DFT results

Compound	Space group	Case	Theory	Remark	Result
gas-phase ion-pair dissociation e⁻ + RuF₃Cl → RuF₃⁺ + Cl⁻ + e⁻	-	-	r²SCAN-D4//ωB97X-D3(BJ)	not checked against measurements; a ground state's spin is unsure	thermodynamic threshold (T = 0 K) 9.69 eV
zircon-type ZrSiO$_4$	-	H–F defect pair (H$_{\mathrm{i}}$–F$_{\mathrm{O}}$), charge -1, C1 symmetry, atom: the defect's F, with 1 Si, 1 H, 2 Zr and 1 O as neighbours	r²SCAN	a nearby empty level may soften the modes too much	largest eigenvalue of the on-site force-constant matrix (all other atoms held fixed) 11.7 eV/Å²; on-site force constant along the intermediate principal axis (all other atoms fixed) 8.33 eV/Å²; self-force constant along the softest principal axis with the rest of the lattice frozen 6.05 eV/Å²
a free-standing (110) film of 8 cation layers cut from polar orthorhombic (Pca21) HfO2	-	polar axis c, with 2 H2O taken up on each face per 36 Å² cell	r²SCAN+rVV10	not checked against measurements	ΔE vs. bulk m-phase (P21/c) and free H$_2$O at 0 K 106.2 meV per cation; parent-crystal ΔE vs. bulk monoclinic (P21/c) 44.8 meV per cation
gaseous RhOCl	-	name: chlorooxorhodium	binary-encounter-Bethe (BEB) theory on Hartree-Fock orbitals with an ωB97M-V threshold	not checked against measurements; its ionization threshold is unsure; Hartree-Fock's electronic state may differ from DFT's	⟨σ$_{ion}$ v⟩ for Maxwellian electrons at kT_e = 2 eV 2.1e-16 m³/s; ⟨σ$_{ion}$ v⟩ for Maxwellian electrons at kT_e = 3 eV 1.8e-15 m³/s; ⟨σ$_{ion}$ v⟩ for Maxwellian electrons at kT_e = 5 eV 1.2e-14 m³/s; ⟨σ$_{ion}$ v⟩ for Maxwellian electrons at kT_e = 10 eV 6.2e-14 m³/s
gaseous In(OEt)	-	name: ethoxoindium	r²SCAN-D4//ωB97X-D3(BJ)	not checked against measurements	vertical ionization energy 8.38 eV; adiabatic ionisation energy 8.14 eV; adiabatic electron affinity (EA_a) 0.32 eV; vertical electron detachment energy of the anion 0.38 eV
two-atom system of uncharged F and La in free space	-	lowest electronic state found, relative to the separate atoms	scalar-relativistic ωB97M-V	not checked against measurements	interatomic potential at 1.2 Å 20.47 eV; interatomic potential at 1.3 Å 10.00 eV; interatomic potential at 1.4 Å 3.439 eV; interatomic potential at 1.5 Å -0.785 eV; interatomic potential at 1.6 Å -3.513 eV
dehydrated a-SiO$_2$ (strained, exposed Si sites, 1.4 free OH nm⁻²)	-	C atom (bonded to H and 2 N; C-N 1.31 to 1.37 Å) of intact adsorbed 1,2,4-triazole, coverage 0.69 per nm²	r²SCAN ΔSCF on r²SCAN+rVV10 geometries	not checked against measurements; one small patch, and a learned potential made the glass; the surface is metastable, as it has a lower form	core-level C 1s binding-energy shift (relative to C bonded to H and 2 N in gaseous triazole, 1.32 and 1.36 Å from its heavy neighbours) 1.64 eV; initial-state part of the C 1s shift (relative to C bonded to H and 2 N in gaseous triazole, 1.32 and 1.36 Å from its heavy neighbours) 2.47 eV; final-state (screening) part of the C 1s shift (relative to C bonded to H and 2 N in gaseous triazole, 1.32 and 1.36 Å from its heavy neighbours) -0.83 eV
Al$_2$SiO$_5$ glass	-	reaction Si-O + H2O → Si-OH + H-O of one molecule with one Si-O bond, at one 1.61 Å bond picked for a low product, with the attacked Si bonded to 4 O, and the leaving O to 1 Si and 1 Al at an angle of 113° to the bond	r²SCAN on r²SCAN+rVV10 geometries	barely checked against measurements; a learned potential made the glass; other bonds change too; probably about 0.2 eV too low, to judge by coupled cluster on molecules; the search is unsure in glasses with a metal; the highest of 2 saddles; includes the molecule's move from another atom, where it may react more easily; a higher saddle may lie on the way	activation barrier ΔE‡ referenced to the molecule's most stable precursor state at the bond 2.00 eV
ruthenium metal (Ru)	P6$_3$/mmc	Ga solute atom at an Ru lattice site near the I2 SF on (0001)	r²SCAN	-	Bader charge on Ga at the site closest to the fault plane 0.40 e; distance between gallium and its closest atom, for Ga on the site nearest the fault plane 2.707 Å; Bader charge on Ga in the bulk-like region far from the fault 0.44 e; d$_{NN}$(Ga) far from the fault 2.668 Å; ΔV$_{rel}$ at a site remote from the fault plane 0.9 Å^3
transfer of the cyclo-CCHCHCHCH ligand from the Ir adatom of Ir(cyclo-CCHCHCHCH)* to the Ir(211) surface	-	-	harmonic transition-state theory on RPBE//rev-vdW-DF2	-	log10 k$_{fwd}$ (s⁻¹) at 200 °C -0.8; log10 k$_{fwd}$ (s⁻¹) at 300 °C 1.7; log10 k$_{fwd}$ (s⁻¹) at 400 °C 3.4; log10 of the site-normalized backward rate constant in s⁻¹ at unit coverages, 300 °C 6.2
wurtzite AlN	P63mc	O on N's site next to interstitial H, charge +1, spin 1/2, about Cs symmetry, nucleus: Al with 4 N at 1.88 to 1.90 Å, 3.96 Å from the atom with the most spin, mean of 2 alike	r²SCAN on HSE06 geometries	this charge is never the stable one; the sign means little, as η is near 1	²⁷Al nuclear quadrupole coupling constant (NQCC) 1.95 MHz
gaseous SnCl2(OEt)	-	name: dichloro(ethoxo)tin	B2GP-PLYP-D3(BJ)//ωB97X-D3(BJ)	not checked against measurements; the ion is at best metastable	adiabatic ionisation energy 8.17 eV
gaseous GaCl2(dmp)	-	name: dichloro(3-dimethylaminopropyl)gallium	binary-encounter-Bethe (BEB) theory on Hartree-Fock orbitals with an ωB97M-V threshold	not checked against measurements	maximum of the total ionization cross section σ$_{ion}$(E) for electron collisions 23.2 Å²; E(σ$_{max}$) for electron-impact ionization 76 eV
Al in place of Zn at the 180° domain wall on (21-30) in wurtzite ZnO	-	an IDB* with a kink every 2½ cells, whose step moves those kinks, charge +1, one defect per 89 Å² of wall	HSE06 on r²SCAN+rVV10 geometries	not checked against measurements; uncorrected for its images' field, which can attract the wall	domain-wall binding energy of the defect (positive = bound) 0.115 eV; magnitude of the defect energy difference between the two domains 0.002 eV
adlayer of CoCp on Co/Si-terminated CoSi2(110)	-	1.21 nm² cell	r²SCAN+rVV10//rev-vdW-DF2	not checked against measurements; may be too high, as it was run without spin	average formation energy per adsorbate at a coverage of 0.8 nm⁻², relative to bulk Co and gas-phase CH$_4$ and H$_2$ 4.83 eV; average formation energy per adsorbate at a coverage of 1.6 nm⁻², relative to bulk Co and gas-phase CH$_4$ and H$_2$ 4.88 eV; average formation energy per adsorbate at a coverage of 2.5 nm⁻², relative to bulk Co and gas-phase CH$_4$ and H$_2$ 5.18 eV; average formation energy per adsorbate at a coverage of 3.3 nm⁻², relative to bulk Co and gas-phase CH$_4$ and H$_2$ 5.39 eV
reaction Rh(EtCp)(chd)* → Rh(cyclo[CH2CHCHCHCHCH])(EtCp)* + H* on Rh(111)	-	chd: 1,3-cyclohexadiene	harmonic transition-state theory on r²SCAN+rVV10//rev-vdW-DF2	the same calculation in rev-vdW-DF2 missed its lab check on barriers; the slab's lower magnetic state isn't used	log10 k$_{fwd}$ (s⁻¹) at 200 °C 5.6; log10 k$_{fwd}$ (s⁻¹) at 300 °C 6.9; log10 k$_{fwd}$ (s⁻¹) at 400 °C 7.8; log10 of the site-normalized backward rate constant in s⁻¹ at unit coverages, 300 °C -16.3; log10 of the reaction probability per incident gas molecule at 300 °C 0.0
ordered Hf$_{0.5}$Zr$_{0.5}$O$_2$	Pc	N–C defect pair (N$_{\mathrm{O}}$–C$_{\mathrm{O}}$), an ordered alloy, in its lowest form at each charge	DD-r²SCAN	not checked against measurements	charge-state +1 relaxation volume, Fermi level pinned to the valence band edge 5.5 Å^3; relaxation volume for q = +1, E$_F$ at the CBM 7.6 Å^3; dE_f/dε_∥ ((001) biaxial strain, tension positive, charge state +1, E$_F$ = E$_{VBM}$) -316 meV/%; ∂E$_{form}$/∂ε for [100] uniaxial loading with free lateral relaxation, tensile strain positive, charge +1, Fermi energy at the VBM -139 meV/%
amorphous In-Ga-Zn oxide (In:Ga:Zn = 3:1:1)	-	In atom (bonded to 6 O; 2.67 Å from the defect) at interstitial H (charge -1; as a hydroxyl; nearest metals In at 2.7 Å, In at 2.8 Å, In at 2.9 Å, Ga at 2.9 Å and Zn at 3.1 Å)	HSE06 on r²SCAN geometries	such values missed their lab check, which had only other elements; a learned potential made the glass; it may ionize in a larger cell; metals trap two of the electrons, and in HSE06 such forms are almost never as stable as charge +1; includes a lasting rearrangement of the glass	indium-115 quadrupolar coupling C_Q 254 MHz
[Fe(CH$_3$S)(H$_2$O)$_5$]2+ cation in aqueous media	-	octahedral, sextet, ligand bound by 1 thiol S; ligand, in any protonation state: methanethiolate	B3LYP-D4/C-PCM with 12 explicit outer waters	a ligand is largely a radical, so the oxidation state is only formal	mean bond length from Fe to the ligand's thiol S 2.327 Å; Fe–water bond distance (avg.) 2.108 Å; n$_{HB}$ donated to outer-shell waters 10; number of hydrogen bonds donated to the solute by outer-shell water molecules 3
unimolecular decomposition AuH⁻ → Au⁻ + H in vacuum	-	-	ωB97M-V//ωB97X-D3(BJ)	not checked against measurements	fragmentation energy at 0 K 1.75 eV
S replacing Ru at the Σ9 (221) symmetric tilt boundary about [1-10] in CsCl-type RuAl	-	one solute atom per 0.80 nm²	r²SCAN	not checked against measurements	Rice-Wang change in work of separation per solute atom, solute at its most stable site on either fracture surface (negative if embrittling) -2.51 eV; change in work of separation per unit area (solute at its most stable site on either fracture surface) -0.50 J/m²; energy to transfer the solute from a substitutional site in bulk RuAl to its most stable site on either fracture surface -4.42 eV
thermal atomic layer deposition of CoSi on the Co/Si-terminated (100) surface of CoSi by sequential exposure to Co(tmeda)Cl$_2$ and SiH$_2$Cl$_2$	-	doses: 10 Pa for 2 s then 100 Pa for 10 s, with 5 s purges, tmeda: tetramethylethylenediamine	a mean-field microkinetic model on r²SCAN+rVV10//rev-vdW-DF2 (worse than guessing on published processes)	this model missed its lab check; growth from the precursor alone may be false; the precursor already loosens a ligand as it lands; the model has no sink for the precursor's carbon, so any that stays limits growth; some by-products' volatility is assumed; the slab's lower magnetic state isn't used; self-limited growth, off the film's composition, with solid C favoured; the amount may depend on the film's assumed reach	net Co GPC at 400 °C 14 atoms/nm²; net Si GPC at 400 °C 28 atoms/nm²
gaseous disilazane	-	-	ωB97M-V//ωB97X-D3(BJ)	-	vertical ionization energy 9.76 eV; adiabatic ionisation energy 9.25 eV
non-crystalline In-Zn oxide of metal composition In:Zn = 5:1	-	O atom (bonded to 3 In and 1 Zn; 3.26 Å from the defect) at an O vacancy holding two H (charge +2; as one H on metal and a hydroxyl; the missing O was bonded to 4 In and 1 Zn; nearest metals Zn at 2.0 Å, In at 2.3 Å, In at 2.6 Å, In at 2.7 Å and In at 2.8 Å)	HSE06 on r²SCAN geometries	such values missed their lab check; a learned potential made the glass; the sign means little, as η is near 1	oxygen-17 quadrupolar coupling C_Q -1.69 MHz